According to DFT-PBEsol, the band of the bend of OH bonded to Si and Y (one mode per cell) at the reacting site before the step Y-O-H* + HfCl4 → Y-O-HfCl3* + HCl (earlier: YCp3 binds at O-H and loses Cp as CpH, then H2O replaces the grafted group's Cp with OH, releasing CpH (twice)) on alpha-cristobalite SiO2 (101) surface carrying 4.9 × 10¹⁴ single silanols/cm² (1.6 nm² per periodic cell) (remark: such values missed their lab check in r2SCAN+rVV10; one OH had gained or lost an atom beforehand, which the equation doesn't show) has a harmonic wavenumber of 902 cm-1.